Calculated properties

Sc6Ni2Pd (space group Immm)
functional: r²SCAN
electronic density of states at the Fermi level N(EF): 0.88 per eV per atom

ScTiP (space group Pnma)
functional: r²SCAN
average Bader charge of Sc: 1.43 e
average Bader charge of Ti: 0.72 e
average Bader charge of P: -2.16 e

Nb6GaSn (space group Amm2)
functional: r²SCAN
zz component of the Ga electric-field-gradient tensor in its principal axis system: 1.77 ×10²¹ V/m²
EFG asymmetry (Ga): 0.05
magnitude of the Ga quadrupole coupling constant: 7.32 MHz
Ga NQR frequency ν_NQR (highest line): 3.66 MHz
zz component of the Sn electric-field-gradient tensor in its principal axis system: -0.99 ×10²¹ V/m²
EFG asymmetry (Sn): 0.56

GdRu2P2 (space group I4/mmm)
functional: r²SCAN
ε′(633 nm): 7.1
imaginary part of the dielectric constant at a wavelength of 633 nm: 16

YMg2Au8 (space group C2/m)
functional: r²SCAN
bare Drude plasma energy: 5.14 eV
lowest bare plasma energy over all polarisations: 5.03 eV
plasmonic figure of merit −ε′/ε″ at 633 nm: 0.77
solar absorptance of an opaque sample: 31 %
luminous transmittance T_lum for a 10 nm thin film: 26 %
width of the energy range where the principal components of Re ε differ in sign: 0.00 eV

Sr2Rh3O8 (space group C2/m)
functional: r²SCAN
average atomic basin volume of strontium from Bader analysis: 17.7 Å³
average atomic basin volume of rhodium from Bader analysis: 11.5 Å³
average atomic basin volume of oxygen from Bader analysis: 13.5 Å³

Sr2Mg2GeSi (space group P-6m2)
functional: r²SCAN
electron DOS effective mass: 0.80 m₀
effective density of states for electrons at T = 300 K: 1.8e+19 cm^-3
energy of the next conduction band above the lowest one: 0.45 eV
hole effective mass: 0.20 m₀
m*_DOS,h: 0.50 m₀
hole effective density of states (Nv) at 300 K: 8.9e+18 cm^-3

Y4PtAsTe2 (space group P2/m)
functional: r2SCAN+rVV10
dNN(Y–Pt): 2.81 Å
dNN(Y–As): 2.87 Å
dNN(Y–Te): 3.11 Å

KMnAlO4 (space group P2/m)
functional: r2SCAN+U
effective hole mass along a direction tilted 3° from the normal to the b–c plane: 2.1 m₀
effective hole mass along a direction tilted 3° from the c axis: 4.6 m₀
hole mass along the b-axis: 8.6 m₀

K2TlAsF6 (space group P1)
functional: r²SCAN
zz component of the Tl electric-field-gradient tensor in its principal axis system: -30.8 ×10²¹ V/m²
EFG asymmetry (Tl): 0.16
zz component of the As electric-field-gradient tensor in its principal axis system: -18.6 ×10²¹ V/m²
EFG asymmetry (As): 0.02
magnitude of the As quadrupole coupling constant: 140 MHz
As NQR frequency ν_NQR (highest line): 70.0 MHz

Nd6CdSi2S14 (space group P3)
functional: r²SCAN
conduction-band effective mass parallel to the ab plane: 1.3 m₀
electron effective mass along the c axis: 0.56 m₀

Ba2Au3InAl4 (space group P-4m2)
functional: r²SCAN
width of the energy range where the principal components of Re ε differ in sign: 0.00 eV
⟨ε2^inter⟩ (800–2500 nm): 31